- amorphous InGaZnO4 of low density (4.75 g/cm³), O atom (bonded to 2 Ga and 1 Zn; 2.94 Å from the defect) at interstitial H (charge -1; as H on metal; nearest metals Ga at 1.7 Å, Zn at 1.7 Å, Zn at 3.4 Å, In at 3.6 Å and Zn at 3.6 Å): HSE06 on r2SCAN geometries (remark: such values missed their lab check; a learned potential made the glass; usually not the lowest form at this charge; the sign means little, as η is near 1) nuclear quadrupole coupling constant C_Q of ¹⁷O -4.63 MHz